DFT results

orthorhombic Pd2CoMn (Pmmm) | GGA-PBE | longest Mn bond length in the first coordination shell 2.768 Å
brannerite-type MnV2O6 (C2/m), -1% biaxial strain in the (010) plane | GGA-PBEsol | longest Mn bond length in the first coordination shell 2.177 Å | strain component in the direction normal to (010) 0.650 %
orthorhombic CoMn2O3 (Immm), -0.8% biaxial strain in the (001) plane | GGA-PBEsol | longest Mn bond length in the first coordination shell 2.128 Å | strain component in the direction normal to (001) 0.995 %
orthorhombic Ni3Fe2Mn (Pmma), +0.75% uniaxial strain along [001] | GGA-PBE | longest Mn bond length in the first coordination shell 2.539 Å | average Poisson strain -0.299 %
orthorhombic Pd2Pt2Fe3Mn (Pmmm), +2.4% uniaxial strain along [100] | GGA-PBEsol | longest Mn bond length in the first coordination shell 2.679 Å
orthorhombic Ni6FeMn (Cmmm), +3% biaxial strain in the (001) plane | GGA-PBEsol | longest Mn bond length in the first coordination shell 2.565 Å | strain component in the direction normal to (001) -3.449 %
monoclinic MnPb4S2Te3 (C2/m), +3% biaxial strain in the (001) plane | GGA-PBEsol | longest Mn bond length in the first coordination shell 3.163 Å | strain component in the direction normal to (001) -1.391 %
orthorhombic Ni2FeMn (Pmmm), -1% biaxial strain in the (100) plane | GGA-PBE | longest Mn bond length in the first coordination shell 2.647 Å | strain component in the direction normal to (100) 0.799 %
RbVMnO6 (Imma), +0.75% biaxial strain in the (100) plane | LDA | longest Mn bond length in the first coordination shell 1.785 Å | strain component in the direction normal to (100) -0.415 %
MnCoPtPd (Pmm2), -0.5% uniaxial strain along [100] | GGA-PBE | longest Mn bond length in the first coordination shell 2.785 Å | average Poisson strain 0.133 %
Mn2CoNi (Pmmm), +1% biaxial strain in the (001) plane | GGA-PBEsol (remark: doubtful) | longest Mn bond length in the first coordination shell 2.498 Å